Rb2CdF2Cl2(100) (I4/mmm), 6.9 Å thin film by r2SCAN+D3(BJ)-ATM → surface formation energy 0.39 J/m2
Mg3ZnO4 (Imm2), (100) surface, 7.0 Å film by vdW-DF-C09 (remark: doubtful: it includes the strain energy of another functional's geometry) → surface formation energy 1.48 J/m2
Hg3Zn2SeTe4 (Imm2), (010) surface, 6.6 Å film by GGA-PBEsol → surface formation energy 0.26 J/m2
Ag2AlBSe4 (I-4), (100) surface, 14.4 Å film by mBEEF (remark: doubtful: it includes the strain energy of another functional's geometry) → surface formation energy 0.57 J/m2